First-principles data

isolated neutral Ta–Os diatomic system, lowest electronic state found, spin-unrestricted by scalar-relativistic r2SCAN (remark: spin-contaminated, so the true ground state's may differ) -> 2M_S at R = 0.6 Å 1, 2M_S at R = 1 Å 1, 2M_S at R = 1.1 Å 1
N/Ti-terminated TiN(100) with adsorbed cyclo-CH₂CH₂CH₂CH₂CHCH by rev-vdW-DF2 (remark: this method missed its lab check) -> adsorption energy, with more negative values meaning stronger binding -0.67 eV, formation energy w.r.t. CH₄(g) + H₂(g) 4.56 eV
bare molybdenum(110), reaction [CH3S]* + MoO2Cl2 → Cl* + [CH3S]MoO2Cl at a full inhibitor layer of methanethiol (bound by MeSH → CH3S* + ½ H2; 7.8 per nm²), 1.54 nm² cell, gas at 10 Pa by transition-state theory on r2SCAN+rVV10 (remark: not checked against measurements; an unconfirmed saddle; the adsorbed precursor is ionized, so this holds only at about one per cell; with estimated vibrations) -> log10 of the net turnover frequency in s⁻¹ at 250 °C, neglecting competing reactions -9.4, log10 of the net turnover frequency in s⁻¹ at 400 °C, neglecting competing reactions -7.6, log10 of the net turnover frequency in s⁻¹ at 550 °C, neglecting competing reactions -6.4
a-InGaO (In:Ga = 1:5), Ga atom (neighbours O at 1.83, 1.84 and 1.93 Å; H at 1.63 Å; nearest metal In at 2.93 Å; 1.63 Å from the defect) at an O vacancy holding one H (charge 0; as H on metal; the missing O was bonded to 1 In and 2 Ga; nearest metals In at 1.9 Å, Ga at 2.0 Å, Ga at 2.3 Å, Ga at 3.2 Å and Ga at 3.6 Å) by r2SCAN (remark: a learned potential made the glass; this form is never the stable one in HSE06) -> s-orbital spin population in the atom's PAW sphere 0.025 electrons, p-projected spin density integrated over the atomic PAW sphere 0.040 electrons, d-orbital spin population in the atom's PAW sphere 0.008 electrons
pristine tetragonal SrTiO₃(001) with SrO termination, etch step CH2F2(g) → CH2F (on 1 O and 1 Sr) + F (on 2 Sr) (CH2F2 breaking its C-F bond), 1.21 nm² cell by transition-state theory on RPBE//r2SCAN+rVV10 (remark: not checked against measurements) -> log10 of the rate in s⁻¹ at which a free site reacts over the barrier with the gas at 1 Torr, 25 °C -29.6, log10 of the rate in s⁻¹ at which a free site reacts over the barrier with the gas at 1 Torr, 250 °C -16.1, log10 of the rate in s⁻¹ at which a free site reacts over the barrier with the gas at 1 Torr, 600 °C -8.7
silicon (amorphous, hydrogenated, 10 at.% H, cell formula H₁₂Si₁₀₈), reaction Si-H + HF → Si-F + H2 of one molecule with one Si-H bond, at one 1.5 Å bond picked for a low product, with the attacked Si bonded to 1 H and 3 Si, and the leaving H to 1 Si by r2SCAN+rVV10 (remark: a learned potential made the glass) -> calculated E_LUMO − E_HOMO at Γ for the starting cell without the molecule 1.25 eV, calculated E_g(Γ) of the cell in the reactant complex 1.26 eV, calculated band gap E_g at Γ for the transition structure 1.24 eV, calculated E_g(Γ) of the product cell 1.28 eV
O-deficient, Ba-doped monoclinic Hf₀.₅Zr₀.₅O₂ (P21/c), 3.12% of cation sites holding Ba and 1.56% of O sites empty for charge neutrality, clamped to the polar phase's (111) plane at +1% biaxial strain, in its own lowest orientation, one quasi-random Zr16Hf15BaO63 cell by r2SCAN (remark: not checked against measurements) -> pseudocubic short-axis length 4.958 Å, middle pseudocubic lattice parameter 5.132 Å, largest pseudocubic lattice parameter 5.320 Å
Ir (Fm-3m), H-O pair (interstitial H and O off-centre on a vacant Ir site), 108-site supercell, 2.38 Å apart, sharing no host neighbours, H beside 3 Ir, O beside 3 Ir by r2SCAN -> relaxation volume change ΔV_rel on pairing -0.7 Å^3, greatest distance moved by a host atom 0.11 Å, partial charge on hydrogen from Bader analysis -0.04 e, d_min(H-Ir) 1.84 Å, partial charge on oxygen from Bader analysis -0.80 e, d_min(O-Ir) 2.00 Å
MgZn7Se8 (F-43m), Zr on Mg's site, an ordered alloy by r2SCAN (remark: the spin is unsure) -> number of singly occupied orbitals in the +2 charge state 0.0, number of singly occupied orbitals in the +1 charge state 1, number of singly occupied orbitals in the 0 charge state 2, Zr site-projected magnetic moment inside the PAW augmentation sphere, defect charge +1 0.65 μ_B, Zr site-projected magnetic moment inside the PAW augmentation sphere, defect charge 0 1.16 μ_B
bare tungsten(110), Mo(C6H6)2 adsorbed on a full inhibitor layer of butanethiol (bound by BuSH → C4H9* + S* + ½ H2; 2.7 per nm²), less one molecule per cell,, 1.48 nm² cell by transition-state theory on r2SCAN+rVV10 (remark: not checked against measurements; a structure isn't fully relaxed; the inhibitors move aside, over an unknown barrier; with estimated vibrations) -> activation energy for molecular desorption from the Arrhenius equation at 250 °C 2.88 eV, log10 of the attempt frequency for molecular desorption in s⁻¹ at 250 °C 17.6, log10 of the molecular desorption rate constant in s⁻¹ at 150 °C -16.8, log10 of the molecular desorption rate constant in s⁻¹ at 250 °C -10.2, log10 of the molecular desorption rate constant in s⁻¹ at 350 °C -5.8
bulk In2O3 (Ia-3), etch reaction 1/2 In2O3(s) + 3 HCl(g) + 2 PMe3(g) → InCl3(PMe3)2(g) + 1.5 H2O(g) by ωB97M-V//r2SCAN+rVV10 (remark: only r2SCAN+rVV10 has a lab check's verdict) -> energy of the overall reaction per atom removed -2.60 eV
rock-salt-structured MgO with Mg-site Be substitution (1 in 16 f.u.), (001) film at +2% biaxial strain, space group Cm, pseudocubic axes a ≤ b by PBEsol (remark: not checked against measurements; includes local shifts around the defects) -> mean polar off-centring of magnesium along the a axis 0.023 Å, mean polar displacement Δ_Mg along b 0.023 Å, mean polar off-centring of magnesium along the c axis 0.015 Å, ionic polarization P_ion (nominal charges) 12.3 μC/cm2
gaseous WOCl2 by PW6B95-D3(BJ)//ωB97X-D3(BJ) (remark: the singlet is spin-contaminated, so the true gap may be twice this; strong spin-orbit coupling is left out) -> singlet–triplet gap (E_S − E_T) 9.0 kJ mol⁻¹
LiPdGa2 (Fm-3m) by PBEsol + Boltzmann transport with electron-phonon scattering (remark: the same calculation in r2SCAN missed its lab check on Hall coefficients for a constant mean free path) -> ordinary low-field Hall coefficient R_H at 295 K (negative for electrons) 1.04 ×10⁻¹⁰ m³/C, lattice-scattering-limited Hall mobility at 295 K 11 cm² V⁻¹ s⁻¹
gas-phase reaction MoH2(EtCp)2 → Mo(EtCp)2 + H2 by r2SCAN+rVV10//PBE0-D3(BJ) (remark: not checked against measurements) -> molar enthalpy of reaction at 298 K 113.2 kJ mol⁻¹
aqueous half-reaction [VOF4(OH)]²⁻ + H⁺ + e⁻ ⇌ [VOF4]²⁻ + H2O by r2SCAN-D4/SMD//B3LYP-D4 with no outer waters (remark: the same calculation in ωB97M-V/SMD missed its lab check; the method's mean absolute error on like measurements is 0.26 V) -> E° vs SHE 0.68 V